According to transition-state theory on HSE06-D3(BJ)//r2SCAN+rVV10 (no better than guessing on published processes), the initial uptake of MoCl5 with no inhibitor on wurtzite CoO(0001) with 5.7 bridging OH per nm² (a model of cobalt's native oxide) versus amorphous SiO2 with 4.1 OH per nm² (precursor partial pressure 10 Pa) (remark: r2SCAN+rVV10 missed its lab check on sticking probabilities; first steps on ideal surfaces, not a film's selectivity; one patch of a glass that a learned potential made; the slab has a lower form; this approach missed its lab check on selectivity; uptake on SiO2 may be too low; uptake on oxidised Co may be too high) has a decimal log of the ratio of uptake rates on oxidized Co and on SiO2 at 250 °C of 0.3, a decimal log of the ratio of uptake rates on oxidized Co and on SiO2 at 400 °C of 1.1 and a decimal log of the ratio of uptake rates on oxidized Co and on SiO2 at 550 °C of 1.6.